Calculated properties

DFT (r2SCAN) run on Cr₄AlSi (space group #123) finished: unscreened plasma frequency = 2.17 eV, RMS Fermi velocity = 2.31 ×10⁵ m/s, resistivity–mean free path product (ρλ) = 26.1 ×10⁻¹⁶ Ω m², ħω_p,min = 1.72 eV, highest plasma frequency ωp in any direction = 2.36 eV, resistivity–mean free path product along the best axis = 22.7 ×10⁻¹⁶ Ω m²
r²SCAN+rVV10 run on RbInBr₂ (space group #59) finished: me* along b = 0.33 m_0, me*[100] = 0.70 m_0, electron m* (∥ c) = 4.2 m_0
DFT (r2SCAN) run on Nb3TeS (space group P21/m) finished: density of states at the Fermi level with spin-orbit coupling = 0.57 per eV per atom
DFT (r2SCAN) run on Fe₈Ni (space group #139) finished: shear modulus = 82.4 GPa, Young's modulus E = 215 GPa, transverse contraction ratio = 0.31, D_calc = 8.02 g/cm^3, hydrostatic bulk modulus = 185 GPa, universal elastic anisotropy index = 1.1
r²SCAN+rVV10 run on Tl₃Ce₃US₈ (space group #166) finished: enthalpy of formation = -1.68 eV/atom
r²SCAN shifted to the HSE06 gap run on RhF₃ (space group #167) finished: direct absorption edge (α = 1 μm⁻¹) = 3.30 eV, theoretical E_onset − Eg = 0.15 eV, direct absorption edge (α = 10 μm⁻¹) = 3.40 eV, coefficient of direct absorption for 589 nm light = 0.00 per μm, ideal solar cell efficiency η (thickness L = 0.5 μm, direct absorption) = 2.2 %
hybrid DFT (HSE06) run on CoTe₂O₅ (space group #60) finished: largest unsigned sphere-projected magnetic moment among cobalt sites = 2.65 μ_B
DFT (r2SCAN) run on Ca₃In (space group #194) finished: bulk modulus B0 = 28 GPa
hybrid DFT (HSE06) run on CePa₂Pu₃N₆ (space group #12) finished: theoretical energy gap = 0.00 eV
r²SCAN+rVV10 run on C₁₂H₈Br₂N₄Ni (space group #2) finished: shortest C–H bond length = 1.08 Å, shortest C–N bond length = 1.16 Å, smallest carbon–carbon separation d_min = 1.38 Å, shortest Ni–N bond length = 2.06 Å, shortest Ni–Br bond length = 2.56 Å
DFT (r2SCAN) run on Y₂NbMnSi₂ (space group #115) finished: lightness in the CIE L*a*b* color space = 74, CIE 1976 a* coordinate = -1, CIELAB b* = -1, CIELAB chroma C* = 1
r²SCAN+rVV10 run on La₃BiNSe (space group #11) finished: average Bader volume of La = 26.9 Å³, average Bader volume of Bi = 52.6 Å³, average Bader volume of N = 17.1 Å³, average Bader volume of Se = 35.8 Å³
DFT (r2SCAN) run on La3YGa4 (space group P4/mmm) finished: real part of the dielectric function at 633 nm = -6.1, imaginary part of the dielectric constant at a wavelength of 633 nm = 26
DFT (r2SCAN) run on Sc₂ZrSe₄ (space group #12) finished: enthalpy of formation = -1.79 eV/atom
r²SCAN+rVV10 run on Ba₂MgBi₃ (space group #62) finished: N(EF) = 0.34 per eV per atom
r²SCAN+U+rVV10 run on BaPb2MnCl8 (space group P2/m) finished: electron effective mass = 0.82 m_0